Simulation summary

MgZnO₂ (#26), La substitutional on Zn (La_{Zn}), ordered alloy; DFT-r2SCAN; Bader charge of the La atom (defect charge +1): 2.04 e
LaCl3(10-10), top La atom (originally bonded to 8 Cl) carrying 3 NH2 (the surface has 3 Cl fewer), 1.96 nm² cell; r2SCAN+rVV10 (remark: a state may be metastable); Bader charge of the La atom: 2.15 e; total Bader charge of the ligands: -1.97 e; outward displacement of the La atom: -0.08 Å; length of the La atom's shortest bond to the surface: 2.95 Å; number of the La atom's remaining bonds to the surface: 5